At the optB88-vdW level, Mg3Zn4O7 (R3m) shows a hole mass (harmonic mean over directions) of 0.877 m_e. At the r2SCAN-L level, Cs2NaAsBr5Cl (I4mm) (remark: doubtful) shows a hole mass (harmonic mean over directions) of 1.989 m_e. At the r2SCAN+D3(BJ) level, orthorhombic GaLuTe3 (Cmc2_1, No. 36) shows a hole mass (harmonic mean over directions) of 0.330 m_e. According to r2SCAN meta-GGA, trigonal TiBaAs2O8 (P-3, No. 147) (remark: doubtful) has a hole mass (harmonic mean over directions) of 1.929 m_e. According to HSE06+D3(BJ), monoclinic BiScSb2Se2Te4 (Pm, No. 6) has a hole mass (harmonic mean over directions) of 0.161 m_e, a highest zone-centre vibration of the computed cell of 246.7 cm⁻¹ and an energy of mixing from ScSb3Se2Te4 and ScBi3Se2Te4 in the Pm structure of -1.869 meV/atom. According to MN15-L, tetragonal Sn2MgS3 (I4/mmm, No. 139) has a hole mass (harmonic mean over directions) of 0.184 m_e. At the r2SCAN meta-GGA level, rhombohedral AuLuSSe (R-3m, No. 166) shows a hole mass (harmonic mean over directions) of 0.937 m_e. According to r2SCAN meta-GGA, tetragonal Mg4AsSe2Cl (I4/mmm, No. 139) has a hole mass (harmonic mean over directions) of 0.572 m_e and a highest zone-centre vibration of the computed cell of 282.6 cm⁻¹. According to r2SCAN meta-GGA, monoclinic Sr5TeS3Se (Cm, No. 8) has a hole mass (harmonic mean over directions) of 0.558 m_e, a shear modulus (Hill average) of 30.34 GPa, a Young's modulus (Hill average) of 74.48 GPa, a highest zone-centre vibration of the computed cell of 224.8 cm⁻¹, an energy of mixing from Sr5S4Se and Sr5Te4Se in the C2/m structure of 27.37 meV/atom and a Poisson's ratio (Hill average) of 0.228. At the r2SCAN+D4 level, monoclinic Be2RbF5 (C2, No. 5) (remark: doubtful) shows a hole mass (harmonic mean over directions) of 4.696 m_e. According to r2SCAN meta-GGA, tetragonal InKSe2 (I-4m2, No. 119) has a hole mass (harmonic mean over directions) of 1.006 m_e. At the MS-PBEl level, triclinic SrAs2Se3S (P1, No. 1) shows a hole mass (harmonic mean over directions) of 1.349 m_e and an energy of mixing from SrAs2S4 and SrAs2Se4 in the P1 structure of -10.16 meV/atom.